Calculated properties

| crystal | space group | functional | remark | magnetic moment [μB per atom] |
|---|---|---|---|---|
| Nd₂Re₃Si₅ | #128 | DFT-r2SCAN | 4f moments left out | 0.00 |